Computed values

1. amorphous InZnO_x (In/Zn = 5/1), In atom (neighbours O at 2.09, 2.13, 2.18, 2.18 and 2.18 Å; H at 1.87 Å; nearest metal In at 3.13 Å; 1.87 Å from the defect) at an O vacancy with one H 3.7 Å away (charge -1; as H on metal; the missing O was bonded to 3 In; the metals nearest to the vacant site are In at 1.9 Å, In at 2.0 Å, In at 2.4 Å, In at 2.7 Å and Zn at 4.0 Å): r²SCAN ΔSCF (remark: not checked against measurements; a learned potential made the glass; the structure isn't a minimum in HSE06; it may ionize in a larger cell; metals trap two of the electrons, and in HSE06 such forms are almost never as stable as charge +1; without the cell's charged background, about 0.2 eV higher per unit of positive charge) In 3d core-level shift (CLS) from the mean In binding energy in the pristine film -0.62 eV
2. wurtzite-type AlN(0001) layer contacted on both sides by grounded CoAl(110) electrodes, 8 cation planes thick, CsCl-type CoAl strained to fit the film, abrupt single-domain model, polarized from bottom to top, with one N vacancy in the outermost layer at the bottom interface, one per 42 Å², neutral cell: r²SCAN+rVV10 (remark: not checked against measurements) ΔE_vac (ref. N₂, 0 K, uncorrected) 3.12 eV, number of electrons accepted from the defect by the atoms of the bottom electrode itself, from Bader charge analysis 1.14, excess Bader electron count due to the defect, summed over the top electrode's own atoms 0.06
3. rocksalt ZrN in Fm3̄m, diffusion of zirconium-site niobium via zirconium vacancies, path: the lowest for long-range travel: GGA-PBEsol (remark: not checked against measurements) activation energy for migration 4.47 eV
4. capacitor at V = 0 (film: wurtzite ZnO (0001), both electrodes: TaC (111) with C termination), 8 cation monolayers, single-domain state, abrupt contacts to rs-TaC strained onto the film: PBEsol on r²SCAN+rVV10 geometries (remark: the same calculation in HSE06 missed its lab check; carriers spilled into the film in r2SCAN+rVV10, so barriers and fields reflect a pinned band edge, not the interface) electron Schottky barrier height with polarization pointing away from the interface -1.22 eV, Schottky barrier for electrons ΦBn (P toward the contact) 0.25 eV, hole barrier height for polarization directed away from the interface 1.92 eV, Schottky barrier for holes ΦBp (P toward the contact) 0.45 eV
5. single Co adatom on a bare wurtzite ZnO (101̄0) slab: r²SCAN+rVV10 (remark: functionals disagree on its spin) distance to the closest O atom at the transition state for the easiest surface hop 2.05 Å, saddle-point height over the outermost atom of the clean surface, lowest-energy hopping path 1.05 Å, Bader charge at the transition state for the most favourable hop 0.51 e, Hirshfeld spin moment (absolute value) of the diffusing adatom at the top of the lowest hopping barrier 2.57 μ_B
6. monoclinic HfO2(010) between TiN(001) electrodes, Hf atom (bonded to 6 O at 2.00 to 2.36 Å and 1 N at 2.64 Å; 2.5 Å from the defect's centre; 2.8 Å into the monoclinic HfO2(010) from the electrode's outer plane) at an O vacancy (4.4 Å into the monoclinic HfO2(010) from the electrode's outer plane) in a stack: PBEsol ΔSCF on r²SCAN geometries (remark: atoms' shifts narrowly missed their lab check; one small model of the interface; the stack has a lower, rebuilt form; without the defect, a final state screened by an electron from the metal, up to 1 eV under the poorly screened one; the frozen core made Hf's shifts 21% too large in test molecules) change in the same atom's Hf 4f binding energy on introducing the defect -0.39 eV, contribution of initial-state effects to the hafnium 4f XPS shift compared with the same atom without the defect -0.30 eV, final-state relaxation contribution to the Hf 4f BE shift vs. the same atom with no defect -0.09 eV
7. hydroxylated α-Al2O3(0001), with 15.3 bridging OH per nm², Al atom (bonded to 3 N, and to O of the surface) of intact adsorbed Al(NMe2)3, coverage 0.73 per nm²: r²SCAN ΔSCF on r²SCAN+rVV10 geometries (remark: not checked against measurements) core-level Al 2p3/2 binding-energy shift (relative to Al bonded to 3 N in gaseous Al(NMe2)3) -1.26 eV, initial-state part of the Al 2p3/2 shift (relative to Al bonded to 3 N in gaseous Al(NMe2)3) -0.52 eV, final-state (screening) part of the Al 2p3/2 shift (relative to Al bonded to 3 N in gaseous Al(NMe2)3) -0.74 eV
8. hydroxylated MgO(111), bridging OH density 13.1/nm², band of the O-H stretch of OH bonded to three Mg (2 modes per cell) at the reacting site after the step O-H* + Hf(NMe2)4 → O-Hf(NMe2)3* + HNMe2, in-plane cell area of 0.9 nm²: GGA-PBEsol (remark: such values missed their lab check in r2SCAN+rVV10; the product may have lower forms) harmonic vibrational frequency (intensity-weighted average) 3770 cm-1
9. Si(GeH₃)₃-H + H₂O₂ + NH₃ in water, oxidation at the Si-H bond (cluster model of SiGe), 3 additional explicit water molecules, 1 M preassociated etchant, stepwise oxidation: ωB97M-V/SMD//B3LYP-D4 (remark: this method missed its lab check; probably too high, as this functional overestimates saddles with a long O-O bond) electronic energy of transition state 2 with respect to the isolated reactants, H-O formation, Si-H cleavage, O-O cleavage and H transfer 66.1 kJ/mol
10. TaSi2 in P6222, O migration by the interstitial mechanism, at the highest saddle for diffusion in three dimensions, O next to 2 Si and 1 Ta: r²SCAN ħω of O (softer of two modes perpendicular to the path, fixed host) 72 meV, upper local-mode energy ħω_⊥ of oxygen transverse to the path (frozen host) 85 meV
11. zinc sulfide (ZnS) in F4̄3m, S-site O at a perfect (undissociated) screw dislocation, Burgers vector 1/2⟨110⟩, line along ⟨110⟩, core structure: shuffle set, in the middle of a six-membered ring, one defect per 15.2 Å of line: r²SCAN (remark: not checked against measurements) (0/-2) transition level above the bulk valence band maximum for the defect at the dislocation core 2.40 eV
12. substrate-free HfO₂ film 6 cation layers thick, cut parallel to the (001) plane of the monoclinic P21/c crystal, unpassivated slab, 2×1 in-plane supercell, 2 In in place of Hf and 1 missing O per 53 Å², dopants in the second cation plane: r²SCAN on r²SCAN+rVV10 geometries (remark: the same calculation in r2SCAN+rVV10 missed its lab check) ΔE_seg(In) relative to the middle of the film, < 0 if favorable -0.112 eV per In
13. amorphous 1:4:1 indium-gallium-zinc oxide, O atom (bonded to 1 In, 1 Ga and 2 Zn at 1.94 to 2.22 Å), quenched structure 5, no defects: HSE06 on r²SCAN geometries (remark: such values missed their lab check; a learned potential made the glass; the sign means little, as η is near 1) C_Q (e²qQ/h) of ¹⁷O 2.53 MHz
14. amorphous In-Ga-Zn oxide (In:Ga:Zn = 4:2:3), Zn atom (neighbours O at 1.94, 1.95, 1.98 and 2.35 Å; nearest metal Ga at 2.87 Å; 1.92 Å from the defect) at an O vacancy with one H 3.1 Å away (charge 0; as H on metal; the missing O was bonded to 1 In, 1 Ga and 2 Zn; the metals nearest to the vacant site are Zn at 1.9 Å, In at 2.2 Å, In at 2.4 Å, Ga at 2.7 Å and Ga at 3.4 Å): HSE06 on r²SCAN geometries (remark: not checked against measurements; a learned potential made the glass; it may ionize in a larger cell; the isotropic part lacks core polarization; this form is never the stable one in HSE06) a_iso(⁶⁷Zn) 78.4 MHz, smallest-magnitude principal component of the zinc-67 hyperfine interaction 74.7 MHz, ⁶⁷Zn hyperfine coupling Ayy (intermediate-magnitude principal value) 75.8 MHz, principal ⁶⁷Zn HFCC (largest in magnitude) 84.8 MHz
15. gaseous AsH2I, name: iodoarsine: binary-encounter-Bethe (BEB) theory on Hartree-Fock orbitals with an ωB97M-V threshold (remark: this method missed its lab check) maximum total electron ionization cross section σ_max 10.2 Å²
16. beta-Si₃N₄, Hf_{Si}–Oᵢ pair, total magnetic moment 0 μB for q = 0 and 1 μB for q = -1: r²SCAN + one-dimensional multiphonon theory with HSE06 coupling (remark: a lower electronic state was found; one charge is never the lowest (negative U); the carrier changes its orbital on the way; one vibration describes it poorly; from an extrapolated curve; other routes probably dominate; such values missed their lab check badly, and real capture can be far faster) direct multiphonon-emission cross section for conduction-band electron capture at 300 K, q = 0 3.5e-17 cm²
17. dissociation of adsorbed (CH₃)₂NNH₂ into CH₃N(CH₂)NH₂* and H* on Ru(0001) bearing 1.3 2,4-dimethylpentadienyl per nm², 1.59 nm² cell, dmpd: 2,4-dimethylpentadienyl: harmonic transition-state theory on rev-vdW-DF2 (remark: this method missed its lab check on clean surfaces' barriers; may be too fast, as any rise to the separated fragments isn't counted) log10(kf/s⁻¹) at 200 °C 7.2, log10(kf/s⁻¹) at 300 °C 8.2, log10(kf/s⁻¹) at 400 °C 8.9
18. Al(Me-amd)(CH₃)₂ adsorbed on Al/Co-terminated CoAl(110), Me-amd: N,N'-dimethylacetamidinate: detailed balance with unit sticking on optB88-vdW//rev-vdW-DF2 (remark: the same calculation in rev-vdW-DF2 missed its lab check on binding energies; a bond is so stretched that an adsorbate may be little more than its pieces) log10(kd/s⁻¹) for desorption at 200 °C 0.6
19. amorphous 2:1:2 indium-gallium-zinc oxide, O atom (bonded to 3 In and 1 Zn; 2.51 Å from the defect) at an O vacancy holding two H (charge 0; as two H on metals; the missing O was bonded to 3 In and 1 Zn; nearest metals In at 2.0 Å, Zn at 2.1 Å, In at 2.2 Å, In at 2.3 Å and Zn at 3.6 Å): r²SCAN (remark: such values missed their lab check; a learned potential made the glass) C_Q (e²qQ/h) of ¹⁷O 1.95 MHz, ηQ 0.75
20. bixbyite Y₂O₃, V_{O}–V_{Y} pair, charge 0, spin 1/2, on the Y site with 6 O at a mean 2.28 Å, about C1 symmetry, nucleus: O with 3 Y at 2.14 to 2.19 Å, 3.27 Å from the atom with the most spin: DD-PBE0 on HSE06 geometries (remark: this charge is never the stable one) ¹⁷O A_iso -2.61 MHz, anisotropic part b of the ¹⁷O hyperfine interaction (A∥ = a_iso + 2b) -2.90 MHz, CQ(¹⁷O) -1.40 MHz, site spin magnetisation (Voronoi-cell integration) 0.016 electrons
21. freestanding (010)-oriented HfO₂ thin film 2 cation layers thick, cut from the ferroelectric orthorhombic Pca2_1 phase, top and bottom surfaces each losing 2 O per 26 Å² cell and gaining 2 F per O lost, polar direction c: one-shot HSE06 on r²SCAN+rVV10 orbitals and geometries (remark: not checked against measurements; it may have no barrier to the lower form; only metastable; the k-mesh can miss a band edge) electron affinity from the bulk CBM, averaged over both surfaces 4.51 eV
22. Ru_W substitutional defect at the coincidence-site interface of tetragonal-phase WSi₂(110) and Ta-terminated WC-structured TaN(0001), 1 solute per 0.71 nm², 4:9 surface unit cell match, twist angle 0.2°, TaN strain 3.1% and 2.3%: GGA-PBEsol (remark: not checked against measurements; an idealized interface, with no sites tried inside the TaN) min E_seg vs. substitutional solute in bulk WSi₂ (E_seg < 0: segregation favored) -1.60 eV
23. third transition state in the aqueous cleavage of the Si-N bond of Si(NH2)2(OH)-NH2 (a cluster model of silicon nitride) by HF with H3PO4, 3 further explicit waters, etchant at 1 mol/L, its parts already together, associative path; at this point: H transfer: B3LYP-D4/C-PCM Si–N distance to the leaving group 1.918 Å, abs(ν_imag) 806 cm-1
24. aluminum nitride (AlN), Ca_{Al}–Ti_{Al} pair, charge -1, spin 1/2, about Cs symmetry, nucleus: Al with 4 N at 1.83 to 1.90 Å, 3.1 Å from the atom with the most spin, mean of 2 alike: HSE (remark: the isotropic part lacks core polarization) ²⁷Al principal hyperfine constant Aii (smallest in magnitude) 14.3 MHz, aluminum-27 A-tensor principal value ranked second by magnitude 14.9 MHz, principal ²⁷Al hyperfine coupling of largest magnitude 17.2 MHz
25. 4H-SiC in P6₃mc, V_{Si}–Hᵢ pair, h configuration on the Si sublattice, M(q = -1) = 2 μ_B, M(q = -2) = 1 μ_B, with the q = -2 state metastable: DD-r²SCAN (remark: the spin is unsure; from an extrapolated curve; such barriers missed their lab check, and real ones can be far lower) classical electron-capture energy barrier from the crossing of the configuration-coordinate curves, initial charge -1 0.18 eV
26. BN in F-43m, Mn on B's site, net spin 1 μB at charge +1 and 2 μB at charge 0, in a metastable form at charge 0: r²SCAN (remark: a lower electronic state was found; such values missed their lab check) structural relaxation energy of the q = +1 state from the atomic positions of the q = 0 state 0.66 eV, Huang–Rhys factor S for relaxation in charge state +1 from the geometry of charge state 0 12, effective mode energy in charge state +1, one-dimensional +1/0 configuration coordinate 49 meV, structural relaxation energy of the q = 0 state from the atomic positions of the q = +1 state 0.60 eV, Huang–Rhys factor S for relaxation in charge state 0 from the geometry of charge state +1 10, effective mode energy in charge state 0, one-dimensional +1/0 configuration coordinate 48 meV
27. GeSe with an amorphous structure, reaction Ge-Se + HF → Ge-F + H-Se of one molecule with one Ge-Se bond, lowest located in a site search for this bond type: r²SCAN on r²SCAN+rVV10 geometries (remark: the same calculation in r2SCAN+rVV10 missed its lab check on reaction energies; a learned potential made the glass) reaction energy relative to the gas-phase molecule and the pristine glass (negative = exothermic) -0.13 eV
28. amorphous 3:1:1 indium-gallium-zinc oxide, In atom (bonded to 5 O; 3.42 Å from the defect) at an O vacancy holding two H (charge +2; as one H on metal and a hydroxyl; the missing O was bonded to 1 In and 2 Ga; nearest metals Ga at 1.9 Å, Ga at 2.2 Å, In at 2.8 Å, In at 3.4 Å and In at 3.5 Å): HSE06 on r²SCAN geometries (remark: such values missed their lab check, which had only other elements; a learned potential made the glass) ¹¹⁵In quadrupolar coupling constant C_Q 188 MHz
29. diffusion of the pair of substitutional Cl and a vacancy on Si sites along the (110) twin boundary in MnP-type NiSi: GGA-PBEsol (remark: not checked against measurements; a path might leave an antisite behind) migration barrier Em, [001] direction 2.13 eV, migration barrier Em, [11̄0] direction 2.13 eV, lowest-direction migration energy relative to bulk 0.66 eV, migration barrier in the easiest direction minus the bulk's, plus the segregation energy -0.61 eV
30. hydroxylated anatase TiO₂(001) surface (4.7 terminal OH/nm²), surface O atom (bonded to H and Ti, and to Hf of the adsorbate; 0.5 Å above the adsorbate-free surface's top heavy atom) beside intact adsorbed HfI4, adsorption density 0.78 nm⁻²: PBEsol ΔSCF on r²SCAN+rVV10 geometries (remark: its lab check passed, but had no case like this; the real surface's full reconstruction is left out) O 1s core-level binding energy (CLBE, from the surface's pre-adsorption vacuum level, aligned to one measured peak) 537.47 eV, binding energy offset of the oxygen 1s photoemission peak from the substrate's own peak 1.78 eV
31. amorphous In-Ga-Zn oxide (In:Ga:Zn = 10:1:1), O atom (bonded to 3 In; 3.32 Å from the defect) at an O vacancy with one H 3.1 Å away (charge -1; as H on metal; the missing O was bonded to 4 In; the metals nearest to the vacant site are In at 1.7 Å, In at 1.9 Å, In at 2.2 Å, In at 3.1 Å and In at 3.7 Å): LAK on r²SCAN geometries (remark: such values missed their lab check; a learned potential made the glass; it may ionize in a larger cell; metals trap two of the electrons, and in HSE06 such forms are almost never as stable as charge +1) C_Q (e²qQ/h) of ¹⁷O 4.56 MHz
32. gaseous GaH2(OMe), name: dihydrido(methoxo)gallium: binary-encounter-Bethe (BEB) theory on G0W0 levels//ωB97X-D3(BJ) (remark: not checked against measurements) E(σ_max) for electron-impact ionization 81 eV